With r2SCAN+rVV10, we obtain for the 119Sn Mössbauer effect in Ac1 Cs1 S3 Sn1 (P21/m) an isomer shift against CaSnO3 or SnO2 (Sn) of 2.86 mm/s, a quadrupole splitting (Sn) of 1.20 mm/s, a field gradient Vzz (Sn) of -14.4 ×10²¹ V/m² and a field gradient's asymmetry (Sn) of 0.04.